Calculated properties

r2SCAN with spin-orbit coupling, by independent particles and with the shift to HSE06's gap, at long wavelengths predicts that Tl(BF4)F2 [P21] (gap: HSE06, wavelength: 589, thickness: 500) has a long-wavelength refractive index (IPA + SOC) of 1.56 and a long-wavelength birefringence in the independent-particle approximation with spin-orbit coupling of 0.062.